First-principles data

## GaAlSb₂ (R3m), ε = -2.25% along [0001], all other strain components zero
SevenNet-l3i5 (machine-learned potential) results
energy difference ΔE with respect to the unstrained lattice: 3.155 meV atom⁻¹
uniaxial stress (tension positive): -1.518 GPa

## TlBr, sheet, +0.8% biaxial strain in its plane
PW91 results
energy difference ΔE with respect to the unstrained lattice: 0.394 meV atom⁻¹
mean in-plane 2D stress (positive = tensile): 0.206 N/m

## MgZnF₄ (Cmmm), -2.25% biaxial strain in (001), no Poisson relaxation
LDA results
energy difference ΔE with respect to the unstrained lattice: 10.43 meV atom⁻¹

## TaNbCo₆ (P4/mmm), +4.5% [001] uniaxial strain
SevenNet-0 (machine-learned potential) results
energy difference ΔE with respect to the unstrained lattice: 9.029 meV atom⁻¹
uniaxial stress (tension positive): 5.538 GPa

## MgZn7O8 (Pm), -1.6% uniaxial strain along [010]
rigid-ion Morse (force field) results
energy difference ΔE with respect to the unstrained lattice: 0.995 meV atom⁻¹
uniaxial stress (tension positive): -1.743 GPa

## wurtzite BeO (P63mc), +3% uniaxial strain along [11-20], other dimensions held
PBEsol results
energy difference ΔE with respect to the unstrained lattice: 7.628 meV atom⁻¹
uniaxial stress (tension positive): 11.98 GPa

## CdSeO₄ (Cmcm), +1.5% [100] uniaxial strain
SevenNet-l3i5 (machine-learned potential) results
energy difference ΔE with respect to the unstrained lattice: 0.862 meV atom⁻¹
uniaxial stress (tension positive): 1.200 GPa

## reidite (ZrSiO₄) (I4₁/a), under biaxial strain of +1% in the (001) plane
rigid-ion Morse (force field) results
energy difference ΔE with respect to the unstrained lattice: 3.712 meV atom⁻¹
average of the two in-plane principal stresses (tension taken as positive): 5.880 GPa

## CuSnO2, sheet, +0.75% biaxial strain in its plane
PET-OMAD-S (machine-learned potential) results
energy difference ΔE with respect to the unstrained lattice: 1.316 meV atom⁻¹
mean in-plane 2D stress (positive = tensile): 0.769 N/m

## Fe₅Ni (Cmmm), +2.25% shear, axes [100] and [010]
PET-OMat-S (machine-learned potential) results
energy difference ΔE with respect to the unstrained lattice: 0.742 meV atom⁻¹
shear stress: 0.934 GPa

## GaAlAs₂ (P3m1), under biaxial strain of +2% in the (0001) plane
PBEsol results
energy difference ΔE with respect to the unstrained lattice: 8.800 meV atom⁻¹
average of the two in-plane principal stresses (tension taken as positive): 3.011 GPa

## Ba₂Cu₂PSb (P6̄m2), under biaxial strain of +3% in the (0001) plane
PBEsol results
energy difference ΔE with respect to the unstrained lattice: 13.59 meV atom⁻¹
average of the two in-plane principal stresses (tension taken as positive): 2.843 GPa

## HfZrO₄ (P4̄m2), -1.6% [110] uniaxial strain
LDA results
energy difference ΔE with respect to the unstrained lattice: 4.284 meV atom⁻¹
uniaxial stress (tension positive): -7.718 GPa

## Hf₂ZrTiSe₈ (P3̄m1), under biaxial strain of +2.4% in the (0001) plane
optB88-vdW results
energy difference ΔE with respect to the unstrained lattice: 11.39 meV atom⁻¹
average of the two in-plane principal stresses (tension taken as positive): 2.872 GPa

## InAlAs₂ (P3m1), +2.4% [0001] uniaxial strain
PET-OMAD-S (machine-learned potential) results
energy difference ΔE with respect to the unstrained lattice: 4.613 meV atom⁻¹
uniaxial stress (tension positive): 2.439 GPa

## CsNbWO₆ (Imma), under biaxial strain of +4.5% in the (100) plane
PBEsol results
energy difference ΔE with respect to the unstrained lattice: 48.58 meV atom⁻¹
average of the two in-plane principal stresses (tension taken as positive): 10.88 GPa

## W₃Ge₂Si₄ (Cm), under biaxial strain of +1.5% in the (100) plane
LDA results
energy difference ΔE with respect to the unstrained lattice: 9.475 meV atom⁻¹
average of the two in-plane principal stresses (tension taken as positive): 7.724 GPa

## Y3CdAlS7 (P63), +1.5% biaxial strain in the (0001) plane
PBE results
remark: doubtful: it includes the strain energy of another functional's geometry
energy difference ΔE with respect to the unstrained lattice: -3.149 meV atom⁻¹

## pyrite-type NiS₂, under biaxial strain of +1% in the (001) plane
PET-MAD-S 1.6 (machine-learned potential) results
energy difference ΔE with respect to the unstrained lattice: 0.896 meV atom⁻¹
average of the two in-plane principal stresses (tension taken as positive): 1.041 GPa

## Ge₂SSe₃ (C2), under biaxial strain of -2.4% in the (001) plane
SevenNet-0 (machine-learned potential) results
energy difference ΔE with respect to the unstrained lattice: 2.916 meV atom⁻¹
average of the two in-plane principal stresses (tension taken as positive): -0.701 GPa

## LaTe3, sheet, +0.5% biaxial strain in its plane
PBE results
energy difference ΔE with respect to the unstrained lattice: 0.716 meV atom⁻¹
mean in-plane 2D stress (positive = tensile): 0.807 N/m

## Ta₂WMoAl₁₂ (Pmmm), +4.5% shear, axes [001] and [010]
PET-OMAD-S (machine-learned potential) results
energy difference ΔE with respect to the unstrained lattice: 8.525 meV atom⁻¹
shear stress: 3.947 GPa

## TiSiO₄ (P2), -3.6% [010] uniaxial strain
rigid-ion Morse (force field) results
energy difference ΔE with respect to the unstrained lattice: 5.564 meV atom⁻¹
uniaxial stress (tension positive): -2.917 GPa

## CuO (P4₂/mmc), ε = +2% along [100], all other strain components zero
PET-OMat-S (machine-learned potential) results
energy difference ΔE with respect to the unstrained lattice: 2.821 meV atom⁻¹
uniaxial stress (tension positive): 3.923 GPa